α-cristobalite SiO2(101) with 4.9 single silanols per nm², band of the O-H stretch of hydrogen-bonded OH bonded to Si (one mode per cell) at the reacting site before the step O-MoCl4* + BEt3 → O-MoEtCl3* + BEt2Cl (earlier: MoCl5 binds at O-H and loses Cl as HCl), 1.6 nm² cell / rev-vdW-DF2 / avg. bond length (stretching bonds) 0.981 Å